Computed values

Calculations on F₇LiMn₂ (No. 15) with r2SCAN+U yield an on-site magnetic moment m_Mn of 3.29 μB.
With r2SCAN+U+rVV10, we obtain for Cl₆Tl₂V (No. 139) an on-site magnetic moment m_V of 0.98 μB.
With r2SCAN+rVV10, we obtain for YbCmSe₃ (No. 63) an on-site magnetic moment m_Yb of -0.64 μB and a Cm local moment mCm of 6.75 μB.
Calculations on AcMgPuO6 (P312) with DFT (r2SCAN) yield an on-site magnetic moment m_Pu of 1.17 μB and an on-site magnetic moment m_O of -0.06 μB.
With DFT (r2SCAN), we obtain for Ca₂Ir₂Mg (No. 71) an on-site magnetic moment m_Ir of 0.27 μB.
With DFT (r2SCAN), we obtain for IrOSc₃ (No. 167) an on-site magnetic moment m_Sc of 0.07 μB.
Calculations on Fe₈Hf₃Ta (No. 160) with DFT (r2SCAN) yield an on-site magnetic moment m_Ta of -0.71 μB.
Calculations on CoGa₃Y₄ (No. 25) with DFT (r2SCAN) yield an on-site magnetic moment m_Co of 1.60 μB.